CSi3 (space group P3m1) by HSE12s → calculated bandgap 0.00 eV